Simulation summary

With r2SCAN+rVV10 on rescaled r2SCAN geometries, we obtain for Br trapped at a vacancy of Ta in TaN in P-62m (the lowest of the inequivalent Ta sites, Br next to 6 N and 1 Ta, including the vacancy's formation, Br taken from HBr with release of H2, removed Ta referred to the pure element) (remark: not checked against measurements) a dissolution energy neglecting zero-point vibrations of 7.69 eV and a solution energy including r2SCAN zero-point energy of 7.70 eV.
Calculations on Bi_Ni in Ni2Al3 in #164 (element-rich limits at μi = μi(pure element) or where a vacancy formation energy reaches zero, other compounds neglected) with optB86b-vdW on r2SCAN geometries (remark: not checked against measurements) yield a heat of solution of bulk bismuth at the Ni-rich limit of 4.58 eV and a heat of solution of bulk bismuth at the Al-rich limit of 3.04 eV.
Calculations on one He atom in amorphous phase of Sc2O3 (deepest energy well in a single cell, centered 2.19 Å from the closest atom of the undisturbed matrix, with a closest contact of 2.31 Å between He and O) with r2SCAN+rVV10 (remark: not checked against measurements; a learned potential made the glass) yield an energy of solution from the gas phase (negative if energetically favourable) of 0.61 eV and a zero-point energy (ZPE) contribution to the energy of solution of 0.08 eV.
With DFT (r2SCAN), we obtain for Ge_i in amorphous ZrO2 (total charge +2, EF halfway between the band edges, sample mean over cells with the metal at each cell's lowest-energy site) (remark: not checked against measurements; a learned potential made the glass) an incorporation energy with respect to bulk Ge of 0.22 eV and an E_sol (ref. free Ge atom) of -3.66 eV.
Calculations on Nb on W's site in WSi2 in I4/mmm (rich limits set by the pure elements or spontaneous vacancies, ignoring other compounds) with PBEsol on r2SCAN geometries (remark: not checked against measurements; may not be converged with the cell's size) yield a heat of solution of bulk niobium at the W-rich limit of -0.50 eV and a heat of solution of bulk niobium at the Si-rich limit of -1.84 eV.
Calculations on Sb_C in Ti3SiC2 in #194 with PBEsol on r2SCAN geometries (remark: not checked against measurements) yield a dissolution energy of Sb with bulk Sb and diamond as reference states of 6.60 eV.
With RPBE on rescaled r2SCAN geometries, we obtain for S at a vacancy trap on the Al sublattice of NbAl3 in #139 (most favorable of the nonequivalent Al sites, S surrounded by 4 Nb and 8 Al, counting the cost of creating the vacancy, chemical potentials of S from gaseous S2 and of Al from its elemental phase) (remark: not checked against measurements) a dissolution energy neglecting zero-point vibrations of 1.41 eV and a solution energy including r2SCAN zero-point energy of 1.43 eV.
Calculations on Ru_i in amorphous MgAl2O4 (total charge +1, EF halfway between the band edges, sample mean over cells with the metal at each cell's lowest-energy site) with DFT (r2SCAN) (remark: not checked against measurements; a learned potential made the glass) yield an incorporation energy with respect to bulk Ru of 4.07 eV and an E_sol (ref. free Ru atom) of -2.20 eV.
With DD-PBE0 on r2SCAN geometries, we obtain for an extra Pb atom in organosilicate glass (SiCOH) whose bridges are one-quarter CH2 (total charge +2, EF halfway between the band edges, sample mean over cells with the metal at each cell's lowest-energy site) (remark: not checked against measurements; the glass is a bond-switching model) an E_sol (ref. free Pb atom) of 0.33 eV.
With optB86b-vdW on r2SCAN geometries, we obtain for Ni_Ru in RuSi in #221 (remark: not checked against measurements) a solution energy of Ni relative to bulk Ni and bulk Ru of 1.36 eV.
Calculations on Sc_Si in RhSi in #62 with RPBE on r2SCAN geometries (remark: not checked against measurements) yield a solution energy of Sc relative to bulk Sc and bulk Si of 0.88 eV.
With RPBE on r2SCAN geometries, we obtain for Y on W's site in W2N in I41/amd (remark: not checked against measurements; the host's order may not be its lowest) a solution energy of Y relative to bulk Y and bulk W of -1.29 eV.
With PBE0-D3(BJ) on r2SCAN+rVV10 geometries, we obtain for one NH3 molecule in amorphous TiSi2O6 (at one cell's lowest site, centred 2.16 Å from the nearest atom of the undisturbed glass, closest contact N to Ti 2.27 Å) (remark: not checked against measurements; a learned potential made the glass; bonds of the glass change) an energy of solution from the gas phase (negative if energetically favourable) of -0.90 eV.
With PBEsol on r2SCAN geometries, we obtain for Mo_Si in IrSi in #62 (element-rich limits at μi = μi(pure element) or where a vacancy formation energy reaches zero, other compounds neglected) (remark: not checked against measurements) a heat of solution of bulk molybdenum at the Ir-rich limit of 1.31 eV and a heat of solution of bulk molybdenum at the Si-rich limit of 2.77 eV.
Calculations on Mn_Ru in Ru2Al3 in #139 with DFT (r2SCAN) (remark: not checked against measurements) yield a solution energy of Mn relative to bulk Mn and bulk Ru of 0.87 eV.
With optB86b-vdW on r2SCAN geometries, we obtain for Sb on C's site in Ta2C in P-3m1 (rich limits set by the pure elements or spontaneous vacancies, ignoring other compounds) (remark: not checked against measurements) a heat of solution of bulk antimony at the Ta-rich limit of 6.66 eV and a heat of solution of bulk antimony at the C-rich limit of 8.65 eV.
Calculations on Fe_Ti in Ti2CN in #141 (ordered phase of the alloy) with PBEsol on r2SCAN geometries (remark: not checked against measurements) yield a solution energy of Fe relative to bulk Fe and bulk Ti of 4.19 eV.
Calculations on a vanadium substitutional on aluminum in CuAl2 in #140 with optB86b-vdW on r2SCAN geometries (remark: not checked against measurements) yield a solution energy of V relative to bulk V and bulk Al of 0.77 eV.
With PBEsol on r2SCAN geometries, we obtain for Ta on Zr's site in ZrSi2 in Cmcm (rich limits set by the pure elements or spontaneous vacancies, ignoring other compounds) (remark: not checked against measurements) a heat of solution of bulk tantalum at the Zr-rich limit of 1.28 eV and a heat of solution of bulk tantalum at the Si-rich limit of -1.00 eV.
Calculations on Ca_Ti in TiSi2 in #70 (element-rich limits at μi = μi(pure element) or where a vacancy formation energy reaches zero, other compounds neglected) with DFT (r2SCAN) (remark: not checked against measurements) yield a heat of solution of bulk calcium at the Ti-rich limit of 3.76 eV and a heat of solution of bulk calcium at the Si-rich limit of 2.17 eV.
With PBEsol on r2SCAN geometries, we obtain for Ni_i in amorphous ZrSiO4 (total charge +3, EF halfway between the band edges, sample mean over cells with the metal at each cell's lowest-energy site) (remark: not checked against measurements; a learned potential made the glass; charge or spin leaves the guest in some cells; an electronic state is unsure; this method may prefer other sites) an incorporation energy with respect to bulk Ni of 3.28 eV and an E_sol (ref. free Ni atom) of -2.18 eV.
With optB86b-vdW on r2SCAN geometries, we obtain for Ge_Sc in ScAl in #221 (remark: not checked against measurements) a solution energy of Ge relative to bulk Ge and bulk Sc of 1.31 eV.
Calculations on B at a vacancy trap on the Mo sublattice of MoP in #187 (B coordinated by 3 P and 3 Mo, vacancy formation energy included, B referenced to α-rhombohedral boron and removed Mo to elemental Mo) with DFT (r2SCAN) (remark: not checked against measurements) yield a dissolution energy neglecting zero-point vibrations of 3.95 eV.
With DFT (r2SCAN), we obtain for Sb_Ti in TiC in #225 (element-rich limits at μi = μi(pure element) or where a vacancy formation energy reaches zero, other compounds neglected) (remark: not checked against measurements) a heat of solution of bulk antimony at the Ti-rich limit of 5.77 eV and a heat of solution of bulk antimony at the C-rich limit of 4.96 eV.